First-principles data

Crystal  Case  Functional  Remark  ΔΔE_TS (covered − clean, each vs. gas phase) [eV]
the reaction Ru(C2H5)Cp(CO)2* → Ru(C2H5)Cp(CO)* + CO* on Ru(10-15) precovered with 8.9 NH per nm²  1.69 nm² cell  optB88-vdW//rev-vdW-DF2  the same calculation in rev-vdW-DF2 missed its lab check on clean surfaces' barriers; it binds differently on the clean surface  1.95
reaction MoCp(CO)2(NO)* + O* → Mo(cyclo[CCHCHCHCH])(CO)2(NO)* + OH* on Mo(110) precovered with 4.6 O per nm²  A = 1.75 nm²  optB88-vdW//rev-vdW-DF2  the same calculation in rev-vdW-DF2 missed its lab check on clean surfaces' barriers; the barrier may be too high, as the path starts above the reactants' lowest state; the clean surface's cell may differ in width  0.67
reaction Ir(MeCp)(cod)* → Ir(cod)* + (MeCp)* on Ir(211) precovered with 7.7 O per nm²  1.82 nm² cell, cod: 1,5-cyclooctadiene  r2SCAN+rVV10//rev-vdW-DF2  the same calculation in rev-vdW-DF2 missed its lab check on clean surfaces' barriers; it binds differently on the clean surface; the top lies below the separated reactants or products  1.90